Computed values

DFT-r2SCAN run on AlAuCe [Pnma] finished: ΔEf = -0.76 eV per atom
r2SCAN+rVV10 run on C4H5GdN2O7S [P21/c] finished: ΔEf = -1.19 eV per atom
DFT-r2SCAN run on LaFe10Si2 [Immm] finished: ΔEf = -0.13 eV per atom
DFT-r2SCAN run on SnAg2Sc [Pmmn] finished: ΔEf = -0.29 eV per atom